According to DD-r2SCANH with spin-orbit coupling, orthorhombic Cu2 O7 Sr4 (Cmmm) has a DD-r²SCANH direct–fundamental gap difference Eg,dir − Eg of 0.16 eV.
According to r2SCAN+rVV10, pyrite-type GeN2 has a formation energy from the elements of 0.09 eV atom⁻¹.
According to LDA, cubic Ag1 Sc2 Zr1 (Fm-3m) has a cell volume per atom of 19.8 Å3/atom.
According to r²SCAN, the (101) face of chalcopyrite cadmium tin diphosphide (I-42d) has an E_surf of 0.69 J/m^2.
According to r2SCAN+rVV10, rhombohedral Hg1 Pb2 Sb2 (R-3m) has a photon-energy span of the hyperbolic band of 0.00 eV, a chroma C* of 0.0, a L* colour parameter of 92, an a* of 0.00, a b* of 0.0 and a minimum principal-axis plasma energy ħω_p,min of 8.03 eV.
According to GGA-PBEsol, orthorhombic Co3 Tl1 Zr3 (Cmcm) has a ρ_calc of 9.38 g/cm3 and a N(EF) of 0.72 per eV per atom.
According to HSE, trigonal Bi1 Co2 O6 (P-31m) has a formation energy from the elements of -0.85 eV atom⁻¹.
At the HSE level, beta-NaFeO2-type lithium gallium disulfide shows a magnetization M of 0.00 Bohr magnetons per atom.
At the HSEsol level, tetragonal Ag1 Al3 As2 Te2 (P-4m2) shows a static k value of 9.6.
According to AMSET (on HSE06's bands), I-copper tungsten selenide has a photodiode electron mobility μn of 47.6 cm²/Vs and a μh (photodiode) of 194.8 cm²/Vs.
According to GGA-PBEsol, Y2BC2 (I4/mmm) has a B0 of 123 GPa.
At the HSE level, orthorhombic Ca1 O3 Sn2 (Pnma) shows a magnetization M of 0.00 Bohr magnetons per atom.
According to a fit to the RPA's screening (on r2SCAN's bands), rhombohedral Al1 C1 O1 Y1 (R-3m) has an inverse screening length of 1.38 Å⁻¹.
At the r2SCAN+rVV10 level, monoclinic Ga4 Se7 Sn1 (Pc) shows a phonon thermal conductivity κph in the direction where it is highest, from the Boltzmann equation with r2SCAN at 300 K of 0.89 W/m-K.
At the HSE level, diopside (calcium magnesium disilicate) (C2/c) shows a high-frequency dielectric constant of 2.77, a lowest zone-center optical phonon frequency of 111 cm-1 and a highest zone-centre phonon wavenumber with the longitudinal-optical (LO) correction of 1141 cm-1.
According to r²SCAN, trigonal Au1 Ba6 Pt1 (P-31c) has a shear modulus of elasticity of 8 GPa and an E of 19 GPa.